PBEsol ΔSCF on r²SCAN+rVV10 geometries gives a Ti atom (in C6H18N3Ti; bonded to 3 N, and to P of the surface) of the adsorbed product of the step Ti(NMe2)4 → Ti(NMe2)3* + NMe2* on clean InP(110) slab (surface concentration Γ = 0.68 nm⁻²) (remark: its lab check passed, but had no case like this; its calibration, in a metal, may not carry over; the product may have lower forms; less sure, as electrons probably drifted into a level that the hole pulls down; less sure for a transition metal in a compound) a core-level Ti 2p3/2 binding energy (from the vacuum level of the adsorbate-free surface, calibrated to one measured line) of 460.52 eV.
RPBE//r²SCAN+rVV10 predicts that the reaction O-VOCl2* + H2O → O-VCl2(OH)2* (addition across a double bond; following O-H* + VOCl3 → O-VOCl2* + HCl; the grafted V is bonded to one O of the surface) on α-cristobalite SiO2(101) with 4.9 single Si-OH groups per nm² (1.63 nm² surface cell) (remark: not checked against measurements) has an adsorption energy before reaction (negative if bound) of -0.40 eV, a reaction energy (from the separated reactants to the product) of 0.94 eV and a reaction energy (from the separated reactants to the product, at the best site found) of 0.81 eV.
LAK on r²SCAN geometries predicts that an O atom (bonded to 3 In and 1 Zn; 3.95 Å from the defect) at an O vacancy holding one H (charge +1; as H on metal; the missing O was bonded to 3 In and 1 Zn; nearest metals Zn at 2.0 Å, In at 2.1 Å, In at 2.2 Å, In at 2.8 Å and In at 3.5 Å) in amorphous In-Zn oxide (In:Zn = 2:1) (remark: such values missed their lab check; a learned potential made the glass) has a quadrupole coupling C_Q of ¹⁷O of 2.91 MHz.
transition-state theory on HSE06-D3(BJ)//r²SCAN+rVV10 predicts that the etch step (*N)2(*NH)Si(OCH3) + HF(g) → (*N)2(*NH)SiF + CH3OH(g) (HF replacing OCH3) on β-Si3N4(0001) with surface group densities of 6.0 nm⁻² for NH2 and 6.0 nm⁻² for NH (1.50 nm² surface cell) (remark: r2SCAN+rVV10 missed its lab check on barriers) has a log10 of the rate constant of crossing the barrier in s⁻¹ (from the adsorbed state, 25 °C) of -24.7, a log10 of the rate constant of crossing the barrier in s⁻¹ (from the adsorbed state, 250 °C) of -9.0 and a log10 of the rate constant of crossing the barrier in s⁻¹ (from the adsorbed state, 600 °C) of -0.7.
rev-vdW-DF2 gives SiH2I adsorbed at 2.9 PF3 nm⁻² precoverage on the Ni-terminated δ-Ni2Si(100) surface (axes b<a<c) (surface cell area 1.05 nm²) (remark: the layer rearranges into a higher form than its reference, and a lower one may exist) a net Bader charge on the adsorbate of 0.19 e, a work function change on adsorption of -0.31 eV and a highest harmonic wavenumber of the adsorbate of 2123 cm-1.
r²SCAN ΔSCF on r²SCAN+rVV10 geometries gives a surface Ru atom (bonded to 9 Ru, and to 2 C of the adsorbate; 0.1 Å above the adsorbate-free surface's top heavy atom; one of 2 alike) beside intact adsorbed RuCp2 on clean Ru(0001) surface (surface concentration Γ = 0.99 nm⁻²) (remark: its lab check passed, but had no case like this; partly dissociated, with a bond stretched by over 18%) a core-level Ru 3d5/2 binding energy (from the Fermi level, calibrated to one measured line) of 279.72 eV, a core-level Ru 3d5/2 binding-energy shift (relative to the substrate's own line) of -0.28 eV, an initial-state part of the Ru 3d5/2 shift (relative to the substrate's own line) of -0.32 eV and a final-state (screening) part of the Ru 3d5/2 shift (relative to the substrate's own line) of 0.04 eV.
r²SCAN+rVV10 predicts that the reaction PHC(CH3)3* → PC(CH3)3* + H* (decomposition of an adsorbed fragment; the group's H moves to a surface Ge atom that is three or more bonds from its site, and its P atom bonds to a surface Ge atom that is two bonds from its site) at the two atoms of one dimer (Ge-PHC(CH3)3 and Ge-H) on otherwise clean Ge(001)-(2×1) surface (2.56 nm² surface cell) (remark: this method missed its lab check on barriers) has an activation barrier of 1.29 eV and a reverse barrier of 1.08 eV.
transition-state theory with Eckart tunneling on ωB97M-V//ωB97X-D3(BJ) predicts that the gas-phase metathesis [Cu(acac)2] + Al(C2H5)3 → [Cu(C2H5)(acac)] + Al(C2H5)2(acac) (acac: acetylacetonate) (remark: not checked against measurements; a far lower saddle may exist; overstated, as the saddle lies below the reactants) has a log10 of the reaction probability per collision (100 °C, high-pressure limit) of -5.0, a log10 of the reaction probability per collision (200 °C, high-pressure limit) of -5.5, a log10 of the reaction probability per collision (300 °C, high-pressure limit) of -5.8 and a log10 of the reaction probability per collision (400 °C, high-pressure limit) of -6.0.